Computed values

formula; symmetry; system; theory; remark; formation energy [eV per atom]
Zr2Ti2Ag; Cmme; 2 + 2 superlattice; MACE-MPA-0 (machine-learned potential); doubtful: it relaxed to a cell whose proportions differ from the given one's by over 8%; 0.00
FeNiZn4CdAg; #25; 2 + 2 superlattice; r²SCAN; doubtful: it includes the strain energy of another functional's geometry; 0.06